First-principles data

| crystal | symmetry | theory | remark | result |
|---|---|---|---|---|
| ordered SrTe0.25Se0.75 | P2/c | r2SCAN+rVV10 | - | 1D u_rms(Sr) at 0 K 0.044 Å; 1D u_rms(Te) at 0 K 0.039 Å; 1D u_rms(Se) at 0 K 0.045 Å |
| RbCaN3H6 | C2/c | r2SCAN | - | atomic volume 11.8 Å³/atom |
| NbAg3S4 | P-43m | r2SCAN and r2SCAN+rVV10 | signs depend on the cell's orientation | electro-optic tensor element r41 0.40 pm/V |
| CsZn2BO3Cl2 | R32 | r2SCAN | - | atomic volume 23.1 Å³/atom |